{"compound": "K₂NaIrCl₆", "space_group": "I4/m", "method": "r2SCAN+rVV10", "energy spacing of the two uppermost valence bands [eV]": 0.00}
{"compound": "MnRuP", "space_group": "P6̄2m", "method": "r2SCAN", "ε″ (interband, 3 eV)": 22, "ε″ (interband, 5 eV)": 8.1}
{"compound": "Ti₂V₄Al₃N₃", "space_group": "C2/c", "method": "r2SCAN", "V/N [A^3/atom]": 12.1}
{"compound": "Ba₃FeSb₂O₉", "space_group": "C2/m", "method": "HSE06", "computed VBM–CBM gap [eV]": 0.00}
{"compound": "La₂PtAg", "space_group": "P4/mmm", "method": "r2SCAN", "average imaginary part of the interband relative permittivity (800–2500 nm)": 16}
{"compound": "Tl3AgMg2F9", "space_group": "C2/m", "method": "HSE06", "computed VBM–CBM gap [eV]": 1.48}
{"compound": "Mo₃Zn₃C", "space_group": "Fd3̄m", "method": "r2SCAN", "closest Mo–C contact distance [Å]": 2.13, "minimum Zn–Zn interatomic distance [Å]": 2.46}
{"compound": "Rb3PuO4(OH)2·H2O", "space_group": "P21/c", "method": "r2SCAN", "E(VB) − E(VB−1) in the spin channel of the valence-band maximum [eV]": 0.00, "absolute energy difference between the majority- and minority-spin VBMs [eV]": 0.02}
{"compound": "FrKH4", "space_group": "P1", "method": "r2SCAN shifted to the HSE06 gap", "direct absorption onset at α = 1 μm⁻¹ [eV]": 3.86, "computed E_onset − E_g [eV]": 0.08, "direct absorption onset at α = 10 μm⁻¹ [eV]": 4.02, "α_dir(589 nm) [per μm]": 0.00, "theoretical maximum power conversion efficiency of a 0.5 μm thick solar cell from direct absorption [%]": 0.1}
{"compound": "RbK₂DyV₂O₈", "space_group": "P3̄m1", "method": "r2SCAN shifted to the HSE06 gap", "remark": "4f levels left out", "direct absorption onset at α = 1 μm⁻¹ [eV]": 5.11, "computed E_onset − E_g [eV]": 0.13, "direct absorption onset at α = 10 μm⁻¹ [eV]": 5.39, "α_dir(589 nm) [per μm]": 0.00, "theoretical maximum power conversion efficiency of a 0.5 μm thick solar cell from direct absorption [%]": 0.0}
{"compound": "Ti7Co3", "space_group": "P63mc", "method": "r2SCAN", "reflectance at a wavelength of 450 nm [%]": 56, "reflectance at a wavelength of 550 nm [%]": 56, "reflectance at a wavelength of 633 nm [%]": 60, "reflectance at a wavelength of 650 nm [%]": 60}
{"compound": "ZnAlCr₄S₈", "space_group": "F4̄3m", "method": "r2SCAN", "lightness in the CIE L*a*b* color space": 60, "a* value": -3, "b* (CIELAB color)": -2, "CIE 1976 a,b chroma": 4}
{"compound": "Re₄Xe₃O₁₀F₁₄", "space_group": "P1̄", "method": "r2SCAN+rVV10", "electron density-of-states effective mass [mₑ]": 9.6, "effective density of states for electrons at T = 300 K [cm⁻³]": 7.4e+20, "energy separation between the two lowest conduction bands [eV]": 0.34, "hole eff. mass [mₑ]": 14, "valence-band density-of-states effective mass [mₑ]": 15, "valence band effective density of states N_v at 300 K [cm⁻³]": 1.4e+21}
{"compound": "CaNb₃S₆", "space_group": "P6₃22", "method": "r2SCAN", "Ca 3d partial density of states at the Fermi level per eV per Ca atom": 0.10, "Nb 4d partial density of states at the Fermi level per eV per Nb atom": 0.97, "S 3p partial density of states at the Fermi level per eV per S atom": 0.097}
{"compound": "Sc₄Pd₃Zn₂", "space_group": "C2/m", "method": "r2SCAN", "reflectance at a wavelength of 450 nm [%]": 41, "reflectance at a wavelength of 550 nm [%]": 43, "reflectance at a wavelength of 633 nm [%]": 48, "reflectance at a wavelength of 650 nm [%]": 48}
{"compound": "BaZn₂Al₂", "space_group": "I4/mmm", "method": "r2SCAN", "Bader volume averaged over Ba sites [Å^3]": 26.6, "Bader volume averaged over Zn sites [Å^3]": 23.2, "Bader volume averaged over Al sites [Å^3]": 20.5}
{"compound": "Zn3Ga2Al", "space_group": "P63/mmc", "method": "r2SCAN", "Al quadrupolar coupling constant C_Q (absolute value) [MHz]": 2.60, "highest nuclear quadrupole resonance frequency of aluminum [MHz]": 0.781}
{"compound": "La2CuS4", "space_group": "P21/c", "method": "r2SCAN", "average La Bader charge [e]": 1.91, "average Cu Bader charge [e]": 0.45, "average S Bader charge [e]": -1.07}
{"compound": "HfZrCo₄", "space_group": "F4̄3m", "method": "r2SCAN", "V/N [A^3/atom]": 13.8}
{"compound": "SnAt₂", "space_group": "P6₃mc", "method": "r2SCAN+rVV10", "electron density-of-states effective mass [mₑ]": 0.23, "effective density of states for electrons at T = 300 K [cm⁻³]": 2.7e+18, "energy separation between the two lowest conduction bands [eV]": 0.39, "hole eff. mass [mₑ]": 0.55, "valence-band density-of-states effective mass [mₑ]": 0.60, "valence band effective density of states N_v at 300 K [cm⁻³]": 1.2e+19}
{"compound": "Fr₂MnI₆", "space_group": "Fm3̄m", "method": "r2SCAN+U+rVV10", "average Fr Bader charge [e]": 0.83, "average Mn Bader charge [e]": 1.19, "average I Bader charge [e]": -0.47}
{"compound": "C20H32CdN4O6S2", "space_group": "P-1", "method": "r2SCAN+rVV10", "electron band mass [mₑ]": 18.00}
{"compound": "LaGaF₆", "space_group": "Fm3̄m", "method": "r2SCAN", "energy spacing of the two uppermost valence bands [eV]": 0.00}
{"compound": "Sn₃As₄", "space_group": "C2/m", "method": "r2SCAN+rVV10", "Bader volume averaged over Sn sites [Å^3]": 23.4, "Bader volume averaged over As sites [Å^3]": 27.2}